r2SCAN+rVV10 predicts that a C atom (in CO; bonded to O, and to 3 W of the surface) of the adsorbed product of the step W(CO)6 → W(CO)5* + CO* on clean W(110) (adsorption density 0.88 nm⁻²) (remark: the product may have lower forms) has a d_C-O of 1.27 Å, a shortest C–W bond length to the surface of 1.95 Å, a d$_{max}$(C–W_surf) of 2.39 Å and a height relative to the topmost heavy atom of the surface before adsorption of 1.4 Å.
PBEsol at r2SCAN's lattice predicts that C on Si's site next to interstitial Na in alpha-quartz SiO2 (P3221) (charge 0, C1 symmetry) has a minimum C-O bond distance at the defect site of 1.324 Å.
r2SCAN+rVV10 predicts that a C atom (bonded to O and 2 C) of intact adsorbed hexafluoroacetylacetone (enol) on Ru(0001), with a quarter layer of O in hcp hollows (2×2) (coverage 0.99 per nm²) has a d_C-O of 1.32 Å, a shortest C–C bond of 1.36 Å, a largest bond length d(C–C) of 1.52 Å and a height relative to the topmost heavy atom of the surface before adsorption of 2.1 Å.
PBEsol at r2SCAN's lattice predicts that the Ca$_\text{Hf}$-C$_\text{O}$ associate in monoclinic hafnium oxide (q = -1, 3-coordinate O site, point group C1) has a carbon–oxygen bond distance in the defect center of 1.453 Å.
r2SCAN+rVV10 gives a C atom (bonded to O and 2 C, and to Ru of the surface) of intact adsorbed acetone on pristine RuAl(110) (adsorption density 1.00 nm⁻²) a d_C-O of 1.41 Å, an interatomic distance between bonded C atoms of 1.51 Å, a r(C_ads–Ru_surf) of 2.10 Å and a height relative to the topmost heavy atom of the surface before adsorption of 2.0 Å.
r2SCAN+rVV10 predicts that a C atom (in COS; bonded to O and S, and to Si of the surface) of reacted COS (inserted into a surface Si-Si bond) on Si(100)-(2×1) with two H atoms per dimer, one at each end (adsorption density 0.85 nm⁻²) (remark: other products may be lower) has a d_C-O of 1.20 Å, a d_C-S of 1.82 Å, a r(C_ads–Si_surf) of 1.94 Å and a height relative to the topmost heavy atom of the surface before adsorption of 1.7 Å.
r2SCAN+rVV10 gives a C atom (in C4MoO4; bonded to O and Mo, and to Rh of the surface) of reacted Mo(CO)6 (split into C4MoO4 (on Rh) and 2 × CO (on Rh)) on bare Rh(111) (coverage 1.01 per nm²) (remark: other products may be lower) a d_C-O of 1.17 Å, a d_C-Mo of 1.99 Å, a r(C_ads–Rh_surf) of 2.31 Å and a height relative to the topmost heavy atom of the surface before adsorption of 2.3 Å.
r2SCAN+rVV10 gives a C atom (in C4O4W; bonded to O and W, and to Ir of the surface) of reacted W(CO)6 (split into C4O4W (on Ir and O) and 2 × CO (on Ir)) on (2×2)-O_fcc/Ir(111) at θ_O = 0.25 (adsorption density 0.98 nm⁻²) (remark: other products may be lower) a d_C-O of 1.17 Å, a d_C-W of 2.15 Å, a r(C_ads–Ir_surf) of 2.05 Å and a height relative to the topmost heavy atom of the surface before adsorption of 1.0 Å.
r2SCAN+rVV10 gives a C atom (bonded to O and 2 C) of intact adsorbed hexafluoroacetylacetone (enol) on pristine TiN(100) (adsorption density 0.86 nm⁻²) (remark: at best metastable, as a reacted form is lower) a d_C-O of 1.34 Å, a shortest C–C bond of 1.37 Å, a largest bond length d(C–C) of 1.52 Å and a height relative to the topmost heavy atom of the surface before adsorption of 2.4 Å.
HSE06 at r2SCAN's lattice gives C on Al's site next to Ca on Al's site in α-Al2O3 (R-3c) (charge -2, C1 symmetry) a minimum C-O bond distance at the defect site of 1.300 Å.
r2SCAN+rVV10 gives a C atom (in C6O6W; bonded to O and W, and to N of the surface) of reacted W(CO)6 (turned into C6H2NO6W (with NH2 from the slab, on Si)) on NH$_2$/NH-terminated β-Si$_3$N$_4$(0001) with 6.0 NH$_2$ nm⁻² and 6.0 NH nm⁻² (adsorption density 0.67 nm⁻²) (remark: other products may be lower) a d_C-O of 1.32 Å, a d_C-W of 2.23 Å, a r(C_ads–N_surf) of 1.32 Å and a height relative to the topmost heavy atom of the surface before adsorption of 0.9 Å.
r2SCAN+rVV10 predicts that a C atom (in CO; bonded to O, and to Ti of the surface) of reacted CoCp(CO)2 (split into C5H5Co (on Si and Ti), CO (on Ti) and CO (on Si and Ti)) on bare C54-TiSi2(001) (coverage 0.64 per nm²) (remark: the thin slab distorts; the surface is metastable, as it has a lower form; other products may be lower) has a d_C-O of 1.15 Å, a r(C_ads–Ti_surf) of 2.09 Å and a height relative to the topmost heavy atom of the surface before adsorption of 2.0 Å.
r2SCAN+rVV10 gives a C atom (in C5H7O2; bonded to O and 2 C; one of 2 alike) of reacted acetylacetone (enol) (split into C5H7O2 (on Zr) and H (on O)) on ZrO$_2$($\bar{1}$11) (monoclinic, clean surface) (adsorption density 0.75 nm⁻²) (remark: other products may be lower) a d_C-O of 1.28 Å, a shortest C–C bond of 1.40 Å, a largest bond length d(C–C) of 1.50 Å and a height relative to the topmost heavy atom of the surface before adsorption of 2.0 Å.
r2SCAN+rVV10 predicts that a C atom (bonded to O and W; one of 3 alike) of intact adsorbed W(CO)6 on clean Mo(110) (adsorption density 0.89 nm⁻²) (remark: partly dissociated, with a bond stretched by over 18%) has a d_C-O of 1.14 Å, a d_C-W of 2.01 Å and a height relative to the topmost heavy atom of the surface before adsorption of 3.6 Å.
HSE06 at r2SCAN's lattice predicts that the point defect C$_\text{i}$ in monoclinic gallium oxide (q = 0, 3-coordinate O site, point group C1) has a carbon–oxygen bond distance in the defect center of 1.247 Å.
r2SCAN+rVV10 gives a C atom (bonded to 2 O, and to Ni of the surface) of intact adsorbed CO2 on pristine NiAl(110) (adsorption density 1.08 nm⁻²) (remark: at best metastable, as a reacted form is lower) a d_C-O of 1.30 Å, a r(C_ads–Ni_surf) of 1.89 Å and a height relative to the topmost heavy atom of the surface before adsorption of 1.3 Å.